{"compound": "TiN(100) (clean surface)", "system": "surface Ti atom (bonded to 5 N, and to F of the adsorbate; 0.1 Å below the adsorbate-free surface's top heavy atom; one of 2 alike) beside intact adsorbed BF3, areal coverage of 0.86 per square nanometer", "method": "PBEsol ΔSCF on r²SCAN+rVV10 geometries", "remark": "its lab check passed, but had no case like this", "Ti 2p3/2 core-level shift with respect to the substrate line [eV]": 0.11}
{"compound": "bare C54-TiSi2(001)", "system": "surface Ti atom (bonded to H and 8 Si, and to Si of the adsorbate; 0.1 Å above the adsorbate-free surface's top heavy atom) beside intact adsorbed SiH2Cl2, coverage 0.64 per nm²", "method": "RPBE ΔSCF on r²SCAN+rVV10 geometries", "remark": "its lab check passed, but had no case like this; the thin slab distorts; the surface is metastable, as it has a lower form; at best metastable, as a reacted form is lower", "Ti 2p3/2 core-level shift with respect to the substrate line [eV]": 0.51}